First-principles data

V₄WRu, slab cut parallel to the (110) plane, ~8 Å thick, outermost Ru replaced by Rh / PBEsol / density of states within about 0.2 eV of the Fermi level 0.988 states/eV per atom / spin polarisation near the Fermi level -3.83 % / largest spin moment on one atom 0.255 μB
(001) monoclinic Mg₃ZnAl surface [C2/m], 8.3 Å thick film / HSE06 / density of states within about 0.2 eV of the Fermi level 0.304 states/eV per atom
IrRh₂In₄, slab cut parallel to the (101̄1) plane, ≈8-Å-thick layer with the outermost In substituted by Ga, indices in the ordered crystal's lattice basis / LDA / density of states within about 0.2 eV of the Fermi level 0.511 states/eV per atom
tetragonal CeSF (cerium fluorosulfide) [P4/nmm], (100) surface plane, 13.6 Å thick film / PBEsol / density of states within about 0.2 eV of the Fermi level 2.355 states/eV per atom / spin polarisation near the Fermi level 96.31 % / largest spin moment on one atom 0.845 μB
(100) tetragonal ZrPd₂Al₅ surface [I4/mmm], 4.1 Å thick film / optB88-vdW / density of states within about 0.2 eV of the Fermi level 0.667 states/eV per atom
(110) tetragonal HfCu₂ surface [I4/mmm], 9.2 Å thick film / r2SCAN / density of states within about 0.2 eV of the Fermi level 0.387 states/eV per atom
monoclinic FeCoTe₄ [P2/m] / HSE06 / density of states within about 0.2 eV of the Fermi level 0.286 states/eV per atom / spin polarisation near the Fermi level 9.04 % / largest spin moment on one atom 2.824 μB
(110) tetragonal MgHf₂In₃ surface [P4/mmm], 8.8 Å thick film / PBEsol / density of states within about 0.2 eV of the Fermi level 0.703 states/eV per atom
(101̄0) trigonal Mg₄Rh₂Ag₃ surface [P3̄m1], 11.5 Å thick film / r2SCAN / density of states within about 0.2 eV of the Fermi level 0.370 states/eV per atom
(100) orthorhombic Mn₄GaAl surface [Cmmm], 7.8 Å thick film / r2SCAN (remark: doubtful) / density of states within about 0.2 eV of the Fermi level 0.409 states/eV per atom / largest spin moment on one atom 3.619 μB / spin polarisation near the Fermi level -19.02 %
(110) tetragonal Y₂NiZn surface [P4/mmm], 9.7 Å thick film / HISS / density of states within about 0.2 eV of the Fermi level 0.595 states/eV per atom
La2Sc [R32], (10-10) surface, 7.1 Å film / r2SCAN / density of states within about 0.2 eV of the Fermi level 1.620 states/eV per atom
(101̄0) hexagonal Y₃RhGa₃Sn₂ surface [P6̄2m], 18.6 Å thick film / HSE06 / density of states within about 0.2 eV of the Fermi level 0.288 states/eV per atom
SrCu2AsSb [P4/nmm], (100) surface, 8.8 Å film / LDA (remark: doubtful) / density of states within about 0.2 eV of the Fermi level 0.496 states/eV per atom
BaPd4Ge4 [I4/m] / r2SCAN-L / density of states within about 0.2 eV of the Fermi level 0.323 states/eV per atom
(112̄0) rhombohedral Zr₂Ni₃Sn₂ surface [R3m], 10.9 Å thick film / r2SCAN+rVV10 / density of states within about 0.2 eV of the Fermi level 0.663 states/eV per atom